Computed values

Q: What does transition-state theory on PBEsol with r2SCAN+rVV10's prefactor give for a lone Ir atom adsorbed on Cu(110) with both in-plane lattice constants expanded by 3% (remark: not checked against measurements; the adatom is metastable, as it's lower once it enters or rearranges the surface)?
A: The k_hop,2 per path, second-easiest direction (T = 25 °C) is 5.5e-24 s⁻¹, the k_hop,2 per path, second-easiest direction (T = 100 °C) is 7.6e-17 s⁻¹, the k_hop,2 per path, second-easiest direction (T = 250 °C) is 1e-08 s⁻¹ and the k_hop,2 per path, second-easiest direction (T = 400 °C) is 0.00034 s⁻¹.

Task: estimate the transition-state theory on RPBE with PBEsol's prefactor result for a lone Mo ad-atom on Ru(101̄0) (remark: the same calculation in r2SCAN+rVV10 missed its lab check on barriers; the slab's magnetism may be an artefact).
Answer: k_hop,2 per path, second-easiest direction (T = 25 °C) 2.4e-05 s⁻¹, k_hop,2 per path, second-easiest direction (T = 100 °C) 0.057 s⁻¹, k_hop,2 per path, second-easiest direction (T = 250 °C) 400 s⁻¹ and k_hop,2 per path, second-easiest direction (T = 400 °C) 55000 s⁻¹

Task: estimate the transition-state theory on RPBE with PBEsol's prefactor result for a single Ir adatom on Rh(110) (remark: the same calculation in r2SCAN+rVV10 missed its lab check on barriers; functionals disagree on its spin).
Answer: k_hop,2 per path, second-easiest direction (T = 25 °C) 9.9e-15 s⁻¹, k_hop,2 per path, second-easiest direction (T = 100 °C) 1.8e-09 s⁻¹, k_hop,2 per path, second-easiest direction (T = 250 °C) 0.0018 s⁻¹ and k_hop,2 per path, second-easiest direction (T = 400 °C) 3.7 s⁻¹

Task: estimate the transition-state theory on rev-vdW-DF2 result for a single Cu adatom on bare cubic TaN(100), distorted (remark: the same calculation in r2SCAN+rVV10 missed its lab check on barriers; a soft, vacancy-free slab, unlike the real crystal).
Answer: k_hop,2 per path, second-easiest direction (T = 25 °C) 2.7e+08 s⁻¹, k_hop,2 per path, second-easiest direction (T = 100 °C) 1.6e+09 s⁻¹, k_hop,2 per path, second-easiest direction (T = 250 °C) 1.2e+10 s⁻¹ and k_hop,2 per path, second-easiest direction (T = 400 °C) 3.8e+10 s⁻¹

Task: estimate the transition-state theory on PBEsol with r2SCAN+rVV10's prefactor result for a single Co adatom on bare α-quartz SiO2(0001), closed by siloxane bridges (remark: the same calculation in r2SCAN+rVV10 missed its lab check on barriers; only a scale, as the barrier is under 3 kT).
Answer: k_hop,2 per path, second-easiest direction (T = 250 °C) 3.9e+11 s⁻¹ and k_hop,2 per path, second-easiest direction (T = 400 °C) 6.5e+11 s⁻¹

Q: What does transition-state theory on PBEsol with r2SCAN+rVV10's prefactor give for a lone Mo ad-atom on W(100) (remark: the same calculation in r2SCAN+rVV10 missed its lab check on barriers)?
A: The k_hop,2 per path, second-easiest direction (T = 25 °C) is 1.8e-29 s⁻¹, the k_hop,2 per path, second-easiest direction (T = 100 °C) is 3.8e-21 s⁻¹, the k_hop,2 per path, second-easiest direction (T = 250 °C) is 1.2e-11 s⁻¹ and the k_hop,2 per path, second-easiest direction (T = 400 °C) is 2.1e-06 s⁻¹.

Q: What does transition-state theory on RPBE with r2SCAN+rVV10's prefactor give for a single Pt adatom on bare NiSi(010), in the setting Pnma, whose b is the shortest axis (remark: the same calculation in r2SCAN+rVV10 missed its lab check on barriers; probably depends on the cell's size; the thin slab distorts; the surface is metastable, as it has a lower form)?
A: The k_hop,2 per path, second-easiest direction (T = 25 °C) is 3.3e-22 s⁻¹, the k_hop,2 per path, second-easiest direction (T = 100 °C) is 2.3e-15 s⁻¹, the k_hop,2 per path, second-easiest direction (T = 250 °C) is 1.5e-07 s⁻¹ and the k_hop,2 per path, second-easiest direction (T = 400 °C) is 0.0032 s⁻¹.

Q: What does transition-state theory on r2SCAN+rVV10 give for a single Ag adatom on Si(100)-(2×1), with one Cl on each dimer atom (remark: this method missed its lab check on barriers; may depend on the cell and k-mesh)?
A: The k_hop,2 per path, second-easiest direction (T = 25 °C) is 4.5 s⁻¹, the k_hop,2 per path, second-easiest direction (T = 100 °C) is 820 s⁻¹, the k_hop,2 per path, second-easiest direction (T = 250 °C) is 310000 s⁻¹ and the k_hop,2 per path, second-easiest direction (T = 400 °C) is 8.4e+06 s⁻¹.

Task: estimate the transition-state theory on RPBE with PBEsol's prefactor result for a lone Cu ad-atom on Mo(100) (remark: the same calculation in r2SCAN+rVV10 missed its lab check on barriers).
Answer: k_hop,2 per path, second-easiest direction (T = 25 °C) 570 s⁻¹, k_hop,2 per path, second-easiest direction (T = 100 °C) 56000 s⁻¹, k_hop,2 per path, second-easiest direction (T = 250 °C) 1e+07 s⁻¹ and k_hop,2 per path, second-easiest direction (T = 400 °C) 1.9e+08 s⁻¹

Q: What does transition-state theory on rev-vdW-DF2 with r2SCAN+rVV10's prefactor give for an isolated Cu adatom on the bare GaAs(110) surface (remark: the same calculation in r2SCAN+rVV10 missed its lab check on barriers; the adatom is metastable, as it's lower once it enters or rearranges the surface)?
A: The k_hop,2 per path, second-easiest direction (T = 25 °C) is 0.019 s⁻¹, the k_hop,2 per path, second-easiest direction (T = 100 °C) is 12 s⁻¹, the k_hop,2 per path, second-easiest direction (T = 250 °C) is 18000 s⁻¹ and the k_hop,2 per path, second-easiest direction (T = 400 °C) is 1e+06 s⁻¹.

Q: What does transition-state theory on r2SCAN+rVV10 with rev-vdW-DF2's prefactor give for an isolated N adatom on the clean (001) surface of tetragonal β-Mo₂N-type W₂N (remark: this method missed its lab check on barriers; the adatom is metastable, as it's lower once it enters or rearranges the surface; the slab's magnetism may be an artefact; the surface is metastable, as it has a lower form)?
A: The k_hop,2 per path, second-easiest direction (T = 25 °C) is 1.1e-06 s⁻¹, the k_hop,2 per path, second-easiest direction (T = 100 °C) is 0.0073 s⁻¹, the k_hop,2 per path, second-easiest direction (T = 250 °C) is 170 s⁻¹ and the k_hop,2 per path, second-easiest direction (T = 400 °C) is 43000 s⁻¹.

Task: estimate the transition-state theory on PBEsol with r2SCAN+rVV10's prefactor result for a single Rh adatom on bare AlN(10-10) (remark: the same calculation in r2SCAN+rVV10 missed its lab check on barriers).
Answer: k_hop,2 per path, second-easiest direction (T = 25 °C) 7.5e-11 s⁻¹, k_hop,2 per path, second-easiest direction (T = 100 °C) 2.5e-06 s⁻¹, k_hop,2 per path, second-easiest direction (T = 250 °C) 0.36 s⁻¹ and k_hop,2 per path, second-easiest direction (T = 400 °C) 260 s⁻¹

Task: estimate the transition-state theory on rev-vdW-DF2 with r2SCAN+rVV10's prefactor result for an isolated Ru adatom on the bare GaN(101̄0) surface (remark: the same calculation in r2SCAN+rVV10 missed its lab check on barriers).
Answer: k_hop,2 per path, second-easiest direction (T = 25 °C) 2.2e-10 s⁻¹, k_hop,2 per path, second-easiest direction (T = 100 °C) 5.8e-06 s⁻¹, k_hop,2 per path, second-easiest direction (T = 250 °C) 0.64 s⁻¹ and k_hop,2 per path, second-easiest direction (T = 400 °C) 400 s⁻¹

Task: estimate the transition-state theory on r2SCAN+rVV10 result for a lone Mo ad-atom on Al(110) (remark: this method missed its lab check on barriers; the adatom is metastable, as it's lower once it enters or rearranges the surface; a lower route may have been missed).
Answer: k_hop,2 per path, second-easiest direction (T = 25 °C) 3.6e-25 s⁻¹, k_hop,2 per path, second-easiest direction (T = 100 °C) 1.1e-17 s⁻¹, k_hop,2 per path, second-easiest direction (T = 250 °C) 3.4e-09 s⁻¹ and k_hop,2 per path, second-easiest direction (T = 400 °C) 0.00017 s⁻¹

Q: What does transition-state theory on r2SCAN+rVV10 with PBEsol's prefactor give for a lone Cu ad-atom on Pd(110) (remark: this method missed its lab check on barriers; the slab's magnetism may be an artefact)?
A: The k_hop,2 per path, second-easiest direction (T = 25 °C) is 2.1e-11 s⁻¹, the k_hop,2 per path, second-easiest direction (T = 100 °C) is 9.8e-07 s⁻¹, the k_hop,2 per path, second-easiest direction (T = 250 °C) is 0.21 s⁻¹ and the k_hop,2 per path, second-easiest direction (T = 400 °C) is 180 s⁻¹.

Q: What does transition-state theory on r2SCAN+rVV10 with rev-vdW-DF2's prefactor give for a single Pt atom adsorbed on the pristine β-Mo₂N(001) surface (remark: this method missed its lab check on barriers; the slab's magnetism may be an artefact)?
A: The k_hop,2 per path, second-easiest direction (T = 25 °C) is 2.9e-17 s⁻¹, the k_hop,2 per path, second-easiest direction (T = 100 °C) is 2.1e-11 s⁻¹, the k_hop,2 per path, second-easiest direction (T = 250 °C) is 9.7e-05 s⁻¹ and the k_hop,2 per path, second-easiest direction (T = 400 °C) is 0.48 s⁻¹.

Task: estimate the transition-state theory on HSE06//r2SCAN+rVV10 with r2SCAN+rVV10's prefactor result for an adsorbed Zn monomer on clean ZrO₂(1̄11) (monoclinic phase) (remark: the same calculation in r2SCAN+rVV10 missed its lab check on barriers; the prefactor is assumed, and may be tenfold off; only a scale, as the barrier is under 3 kT).
Answer: k_hop,2 per path, second-easiest direction (T = 25 °C) 1.9e+12 s⁻¹, k_hop,2 per path, second-easiest direction (T = 100 °C) 3e+12 s⁻¹, k_hop,2 per path, second-easiest direction (T = 250 °C) 5.1e+12 s⁻¹ and k_hop,2 per path, second-easiest direction (T = 400 °C) 6.8e+12 s⁻¹

Task: estimate the transition-state theory on r2SCAN+rVV10 result for an isolated Mo adatom on the bare NiAl(110) surface (remark: this method missed its lab check on barriers; functionals disagree on its spin).
Answer: k_hop,2 per path, second-easiest direction (T = 25 °C) 430000 s⁻¹, k_hop,2 per path, second-easiest direction (T = 100 °C) 9e+06 s⁻¹, k_hop,2 per path, second-easiest direction (T = 250 °C) 2.9e+08 s⁻¹ and k_hop,2 per path, second-easiest direction (T = 400 °C) 2e+09 s⁻¹

Task: estimate the transition-state theory on RPBE result for a lone Mo ad-atom on Co(101̄0) (remark: the same calculation in r2SCAN+rVV10 missed its lab check on barriers; functionals disagree on its spin).
Answer: k_hop,2 per path, second-easiest direction (T = 25 °C) 2.5e-08 s⁻¹, k_hop,2 per path, second-easiest direction (T = 100 °C) 0.00025 s⁻¹, k_hop,2 per path, second-easiest direction (T = 250 °C) 8.9 s⁻¹ and k_hop,2 per path, second-easiest direction (T = 400 °C) 3000 s⁻¹

Task: estimate the transition-state theory on PBEsol with r2SCAN+rVV10's prefactor result for a single Cu adatom on bare wurtzite ZnO(10-10) (remark: the same calculation in r2SCAN+rVV10 missed its lab check on barriers).
Answer: k_hop,2 per path, second-easiest direction (T = 25 °C) 0.0028 s⁻¹, k_hop,2 per path, second-easiest direction (T = 100 °C) 3.2 s⁻¹, k_hop,2 per path, second-easiest direction (T = 250 °C) 9700 s⁻¹ and k_hop,2 per path, second-easiest direction (T = 400 °C) 830000 s⁻¹

Q: What does transition-state theory on PBEsol give for a single Pt adatom on Pt(110) (remark: the same calculation in r2SCAN+rVV10 missed its lab check on barriers)?
A: The k_hop,2 per path, second-easiest direction (T = 25 °C) is 1.1e-18 s⁻¹, the k_hop,2 per path, second-easiest direction (T = 100 °C) is 1.3e-12 s⁻¹, the k_hop,2 per path, second-easiest direction (T = 250 °C) is 1.2e-05 s⁻¹ and the k_hop,2 per path, second-easiest direction (T = 400 °C) is 0.085 s⁻¹.